At the MN15-L level, Sn_V in V2PdAuS4 (P-3m1, no. 164) (1 of 8 replaced) shows an electronic DOS in a window of about ±0.4 eV centered on the Fermi energy of 0.336 states/eV per atom, a spin polarization near the Fermi level of 16.97 %, a net magnetic moment of the simulation cell (spin only) of 2.337 μ_B and a maximum local spin moment of 1.128 μ_B. According to DFT (LDA), Pb substituting for Sn in RuCuSn4 (Fmmm) (1 in 16) has an electronic DOS in a window of about ±0.4 eV centered on the Fermi energy of 0.394 states/eV per atom. According to DFT (LDA), O_i⁰ in Ti6VMoC4 (R3m, no. 160) (24-site supercell) has an electronic DOS in a window of about ±0.4 eV centered on the Fermi energy of 0.695 states/eV per atom. At the DFT-HSE06 level, Co3NiSe2S6 (C2/m, no. 12) shows an electronic DOS in a window of about ±0.4 eV centered on the Fermi energy of 0.339 states/eV per atom. At the DFT-PBEsol level, VHf2TaC4 (R-3m, no. 166) shows an electronic DOS in a window of about ±0.4 eV centered on the Fermi energy of 0.331 states/eV per atom. At the DFT-r2SCAN level, Ag9Ga2Sn16 (Cm, no. 8) (near configuration) shows an electronic DOS in a window of about ±0.4 eV centered on the Fermi energy of 0.377 states/eV per atom. According to DFT-r2SCAN, a neutral Si-on-Ni antisite in CoNiCuSi (F-43m) (32-atom cell) has an electronic DOS in a window of about ±0.4 eV centered on the Fermi energy of 0.416 states/eV per atom, a spin polarization near the Fermi level of -16.03 %, a net magnetic moment of the simulation cell (spin only) of 9.834 μ_B and a maximum local spin moment of 1.280 μ_B. At the DFT (LDA) level, Ba2Cu3NiP8 (P-4m2, no. 115) shows an electronic DOS in a window of about ±0.4 eV centered on the Fermi energy of 0.210 states/eV per atom. According to DFT-r2SCAN, Hf_Ti (next to 9 Pd and 5 Ti) in Ti3Pd5 (P4/mmm, no. 123) (1 of 12 replaced) has an electronic DOS in a window of about ±0.4 eV centered on the Fermi energy of 0.670 states/eV per atom. At the DFT-r2SCAN level, Ag_Pd in MoSi2-type Ti2Pd (I4/mmm, no. 139) (1 of 9 replaced) shows an electronic DOS in a window of about ±0.4 eV centered on the Fermi energy of 0.709 states/eV per atom. At the BEEF-vdW level, Mn_Ru (site 3 of 3) in Ru6RhAl7 (P4/mmm, no. 123) (Mn doping level: 16.7%) shows an electronic DOS in a window of about ±0.4 eV centered on the Fermi energy of 0.669 states/eV per atom, a spin polarization near the Fermi level of -10.51 %, a net magnetic moment of the simulation cell (spin only) of 2.188 μ_B and a maximum local spin moment of 2.252 μ_B. At the DFT-HSE06 level, Rh2PdSb (I4/mmm, no. 139) shows an electronic DOS in a window of about ±0.4 eV centered on the Fermi energy of 0.668 states/eV per atom.